Simulation summary

- In2O3 (amorphous), In atom (bonded to 5 O; 3.86 Å from the defect) at an O vacancy holding one H (charge +1; as H on metal; the missing O was bonded to 4 In; nearest metals In at 2.2 Å, In at 2.3 Å, In at 2.3 Å, In at 2.6 Å and In at 3.9 Å): LAK on r2SCAN geometries (remark: such values missed their lab check, which had only other elements; a learned potential made the glass) quadrupole coupling C_Q of ¹¹⁵In -193 MHz
- amorphous In-Ga-Zn oxide (In:Ga:Zn = 2:1:2), In atom (bonded to 5 O; 2.91 Å from the defect) at an O vacancy (charge 0; the missing O was bonded to 1 In, 1 Ga and 1 Zn; nearest metals Ga at 1.7 Å, Zn at 1.8 Å, Zn at 2.6 Å, In at 2.9 Å and Ga at 3.7 Å): LAK on r2SCAN geometries (remark: such values missed their lab check, which had only other elements; a learned potential made the glass) quadrupole coupling C_Q of ¹¹⁵In 208 MHz